First-principles data

Calculations on a neutral O interstitial in TiGeO4 (P-421m) (24-atom cell) with DFT-r2SCAN yield a largest shift of a host atom of 0.476 Å.

Calculations on a neutral antimony self-interstitial in SnGe₂Sb₂Te₆ (No. 8) (33 atoms per supercell) with rVV10 yield a largest shift of a host atom of 0.556 Å.

With DFT-PBE, we obtain for a neutral H interstitial in Mg4SnSiO8 (F-43m) (28-atom cell) a largest shift of a host atom of 0.267 Å.

Calculations on a neutral O vacancy (site 2 of 4) in Hf3ZrO8 (P-4m2) (48-atom cell) with DFT-PBEsol yield a largest shift of a host atom of 0.092 Å.

Calculations on a neutral germanium vacancy (next to 1 C) in Ge₃C (No. 160) (28 atoms per supercell) with DFT-PBE yield a largest shift of a host atom of 0.533 Å.

Calculations on a neutral H interstitial in SnGe4Se2Te3 (Cm) (30-atom cell) with DFT-r2SCAN yield a largest shift of a host atom of 0.578 Å.

With rev-vdW-DF2, we obtain for a neutral molybdenum self-interstitial in WMoTe₄ (No. 164) (36 atoms per supercell) a largest shift of a host atom of 2.102 Å.

Calculations on a neutral He interstitial in MoTe2 (P21/m) (24-atom cell) with r2SCAN+D3(BJ) yield a largest shift of a host atom of 0.242 Å.

With DFT-PBEsol, we obtain for a neutral lithium interstitial defect in MgMnO₃ (No. 148) (40 atoms per supercell) a largest shift of a host atom of 0.134 Å.

Calculations on a neutral hydrogen interstitial defect in Co (No. 139) ((001)-oriented, in-plane biaxial strain of +2.4%, supercell size 27 atoms) with DFT-PBE yield a largest shift of a host atom of 0.061 Å.

Calculations on a neutral lithium interstitial defect in In₂AlGaO₆ (No. 146) (40 atoms per supercell) with DFT-PBE yield a largest shift of a host atom of 0.388 Å.

With DFT-PBEsol, we obtain for a neutral lithium interstitial defect in CdMg₄SeTe₄ (No. 166) (30 atoms per supercell) a largest shift of a host atom of 0.231 Å.

With DFT-PBE, we obtain for a neutral copper interstitial defect in zinc-blende ZnS (32 atoms per supercell) a largest shift of a host atom of 0.096 Å.

Calculations on a neutral hydrogen interstitial defect in Al₂AsSb (No. 115) (32 atoms per supercell) with DFT-PBEsol yield a largest shift of a host atom of 0.490 Å.

With DFT-PBE, we obtain for a neutral H interstitial in AlBAsSb (R3m) (28-atom cell) a largest shift of a host atom of 0.651 Å.

With DFT-PBE, we obtain for a neutral magnesium self-interstitial in Mg₃Cu₃As₄ (No. 215) (40 atoms per supercell) a largest shift of a host atom of 2.608 Å.

Calculations on a neutral oxygen vacancy (site 3 of 4) in Y₂TaNbO₈ (No. 5) (24 atoms per supercell) with DFT-PBE yield a largest shift of a host atom of 0.257 Å.

Calculations on a neutral Sb interstitial in In6As5Sb (Pm) (24-atom cell) with DFT-r2SCAN yield a largest shift of a host atom of 1.216 Å.

Calculations on a neutral Ga interstitial in MnGa4 (Im-3m) (30-atom cell) with DFT-PBE yield a largest shift of a host atom of 0.202 Å.

With DFT-r2SCAN, we obtain for a neutral nitrogen vacancy (next to 2 Si) in HfSi₅N₈ (No. 82) (28 atoms per supercell) a largest shift of a host atom of 0.327 Å.

With DFT-PBE, we obtain for a neutral hydrogen interstitial defect in Ba₂ScTaO₆ (No. 123) (30 atoms per supercell) a largest shift of a host atom of 0.090 Å.

With DFT-r2SCAN, we obtain for a neutral carbon interstitial defect in Hf₂ZrNbN₄ (No. 65) (32 atoms per supercell) a largest shift of a host atom of 0.338 Å.

With DFT-PBE, we obtain for a neutral silicon self-interstitial in Si₃GeSn₂ (No. 44) (30 atoms per supercell) a largest shift of a host atom of 1.171 Å.

Calculations on a neutral Li interstitial in InAlN2 (P3m1) (under +1.5% of biaxial strain in the (0001) plane (on the ordered crystal's own axes), 36-atom cell) with DFT-PBE yield a largest shift of a host atom of 0.103 Å.